Calculated properties

formula  system  functional  remark  E_des(etch product) [eV]
(111) facet of CdF2  reaction Cd(CO)* + 2 F* → Cd vacancy + CdF2(CO)(g) at a top Cd atom (originally bonded to 7 F), 1.50 nm^2 surface supercell  ωB97M-V//r²SCAN+rVV10  not checked against measurements  4.84
bare bixbyite Y2O3(111) surface  reaction Y(CH3COO)3* + 3 H* (on O) → Y vacancy holding 3 H + Y(CH3COO)3(g) at a top Y atom (originally bonded to 5 O), 1.94 nm^2 surface supercell  ωB97M-V//r²SCAN+rVV10  not checked against measurements; a state may be metastable  6.96
fluorinated m-HfO2(-111) with 18.3 F/nm²  reaction Hf(dmae)2* + 2 F* → Hf vacancy + HfF2(dmae)2(g) (dmae = 2-dimethylaminoethoxide) at a top Hf atom (originally bonded to 6 F; already out on the surface, 6.3 Å from its lattice site), rebuilt surface, 1.31 nm² simulation cell  RPBE//r²SCAN+rVV10  not checked against measurements; includes a rearrangement of the surface; the last uptake includes an O atom's return to its site; the surface has many rebuilt forms, and lower ones may exist; the surface is metastable, as it has a lower form  0.40
five-coordinate site of GaF3(01-12)  reaction Ga(en)* + 3 F* → Ga vacancy + GaF3(en)(g) (en = ethylenediamine) at a top Ga atom (originally bonded to 5 F), 2.01 nm^2 surface supercell  r²SCAN+rVV10  not checked against measurements  6.11
(10-10) facet of LaCl3  reaction La(NMe2)3* → La vacancy + La(NMe2)3(g) at a top La atom (originally bonded to 8 Cl), 1.96 nm^2 surface supercell  RPBE//r²SCAN+rVV10  not checked against measurements; a state may be metastable  1.08
α-AlF3(01-12), six-coordinated site  reaction AlCl* + 2 F* → Al vacancy + AlF2Cl(g) at a top Al atom (originally bonded to 6 F), 1.92 nm^2 surface supercell  RPBE//r²SCAN+rVV10  not checked against measurements  3.10
(100) facet of AgCl  reaction Ag(DME)* + Cl* → Ag vacancy + AgCl(DME)(g) (DME = 1,2-dimethoxyethane) at a top Ag atom (originally bonded to 4 Cl), 1.81 nm^2 surface supercell  HSE06-D3(BJ)//r²SCAN+rVV10  not checked against measurements; the whole slab distorted, so it may not be the real surface  2.63
bare β-Ga2O3(010)  reaction GaCl3(en)* + 3 H* (on O) → Ga vacancy holding 3 H + GaCl3(en)(g) (en = ethylenediamine) at a top Ga atom (originally bonded to 3 O), 1.37 nm² cell  rev-vdW-DF2//r²SCAN+rVV10  not checked against measurements; a state may be metastable; the surface is metastable, as it has a lower form  3.47
HfF4(100)  reaction Hf(SCH3)4* → Hf vacancy + Hf(SCH3)4(g) at a top Hf atom (originally bonded to 6 F), 1.52 nm² cell  rev-vdW-DF2//r²SCAN+rVV10  not checked against measurements; a state may be metastable  2.96
β-ZrF4(100) with one added ZrF4 unit  reaction Zr(OCH3)4* → Zr(OCH3)4(g) at the added Zr atom (originally bonded to 6 F), 1.54 nm² cell  r²SCAN+rVV10  not checked against measurements  3.43
bare hexagonal La2O3(0001)  reaction LaCl3(NH3)2* + 3 H* (on O) → La vacancy holding 3 H + LaCl3(NH3)2(g) at a top La atom (originally bonded to 6 O), 1.20 nm² cell  rev-vdW-DF2//r²SCAN+rVV10  not checked against measurements; a state may be metastable  3.51
bare Cu2O(111)  reaction CuCl(PMe3)* + H* (on O) → Cu vacancy holding 1 H + CuCl(PMe3)(g) at a top Cu atom (originally bonded to 1 O), 1.24 nm² cell  rev-vdW-DF2//r²SCAN+rVV10  not checked against measurements; a state may be metastable; its electronic state is in doubt  2.28
(10-14) facet of MnCl2  reaction Mn(CH3CN)* + 2 Cl* → Mn vacancy + MnCl2(CH3CN)(g) at a top Mn atom (originally bonded to 5 Cl), 1.58 nm^2 surface supercell  rev-vdW-DF2//r²SCAN+rVV10  not checked against measurements  2.29
CuI(110)  reaction Cu(py)2* + I* → Cu vacancy + CuI(py)2(g) (py = pyridine) at a top Cu atom (originally bonded to 3 I), 1.52 nm² cell  ωB97M-V//r²SCAN+rVV10  not checked against measurements; a state may be metastable; crowded by its periodic images; includes a rearrangement of the surface; the vacancy's form may be peculiar to r2SCAN+rVV10  3.18
(111) facet of CaF2  reaction Ca(PMe3)* + 2 F* → Ca vacancy + CaF2(PMe3)(g) at a top Ca atom (originally bonded to 7 F), 1.52 nm^2 surface supercell  RPBE//r²SCAN+rVV10  not checked against measurements  4.19
MgF2(110)  reaction Mg(SCH3)* + F* → Mg vacancy + MgF(SCH3)(g) at a top Mg atom (originally bonded to 5 F), 1.58 nm² cell  ωB97M-V//r²SCAN+rVV10  not checked against measurements  5.37